{"compound": "ordered Sc0.5In0.5N", "space_group": "C2/c, No. 15", "system": "C incorporated on the N sublattice (CN) (next to 3 In and 3 Sc), 1 in 16", "method": "DFT-PBEsol", "energy of substitution [eV]": 3.6}
{"compound": "CaGa4", "space_group": "I4/mmm", "system": "Na substituting for Ca, 1 in 9", "method": "DFT-HSE06", "energy of substitution [eV]": 1.1}
{"compound": "hcp Co", "space_group": "P63/mmc", "system": "Sn substituting for Co, 1 in 36", "method": "DFT-r2SCAN", "energy of substitution [eV]": 1.1}
{"compound": "ilmenite-type calcium tin oxide", "system": "Na incorporated on the Ca sublattice (NaCa), 1 in 8", "method": "AM05", "remark": "doubtful: it includes the strain energy of another functional's geometry", "energy of substitution [eV]": 5.0}
{"compound": "TiNiSb", "space_group": "F-43m, No. 216", "system": "Pt incorporated on the Ni sublattice (PtNi), 1 in 8", "method": "DFT-r2SCAN", "energy of substitution [eV]": -0.4}
{"compound": "Cu3NbS2Te2", "space_group": "Cmm2, No. 35", "system": "Se incorporated on the S sublattice (SeS), 1 in 8", "method": "DFT-PBEsol", "energy of substitution [eV]": 0.3}
{"compound": "ZrTaCo4", "space_group": "F-43m, No. 216", "system": "Ir incorporated on the Co sublattice (IrCo), 1 in 16", "method": "AM05", "remark": "doubtful: it includes the strain energy of another functional's geometry", "energy of substitution [eV]": -0.5}
{"compound": "Pt5AgSi", "space_group": "P4/mmm, No. 123", "system": "Al incorporated on the Si sublattice (AlSi), 1 in 4", "method": "optB86b-vdW", "remark": "doubtful: it includes the strain energy of another functional's geometry", "energy of substitution [eV]": 0.2}
{"compound": "TiMoCu", "space_group": "P4/nmm, No. 129", "system": "Ta incorporated on the Ti sublattice (TaTi), 1 in 8", "method": "DFT-r2SCAN", "energy of substitution [eV]": 0.5}
{"compound": "dimagnesium carbide", "space_group": "Fm-3m, No. 225", "system": "Nb incorporated on the Mg sublattice (NbMg), 1 in 32", "method": "DFT-r2SCAN", "energy of substitution [eV]": 2.0}
{"compound": "AlNbCN", "space_group": "P3m1, No. 156", "system": "Hf incorporated on the Nb sublattice (HfNb) (next to 1 C and 4 N), 1 in 12", "method": "PET-OMAD-S (machine-learned potential)", "energy of substitution [eV]": -1.0}
{"compound": "Hf5C3Sn2", "space_group": "C2/m", "system": "N substituting for C (site 2 of 2), 1 in 9", "method": "DFT-HSE06", "remark": "doubtful", "energy of substitution [eV]": -1.2}
{"compound": "LaZrTe3", "space_group": "C2/m, No. 12", "system": "W incorporated on the Zr sublattice (WZr), 1 in 6", "method": "MS1", "remark": "doubtful: it includes the strain energy of another functional's geometry", "energy of substitution [eV]": 3.0}
{"compound": "Yb2CdS4", "space_group": "I4_1/amd, No. 141", "system": "Ag incorporated on the Cd sublattice (AgCd), 1 in 4", "method": "DFT-PBEsol", "energy of substitution [eV]": 1.7}
{"compound": "ordered ScSe0.25S0.75", "space_group": "Cmmm, No. 65", "system": "Cl incorporated on the S sublattice (ClS) (site 1 of 2), 1 in 12", "method": "r2SCAN+SOC", "remark": "doubtful: it includes the strain energy of another functional's geometry", "energy of substitution [eV]": 2.1}
{"compound": "2H-tungsten disulphide", "system": "Si incorporated on the W sublattice (SiW), 1 in 8", "method": "r2SCAN+rVV10", "energy of substitution [eV]": 4.3}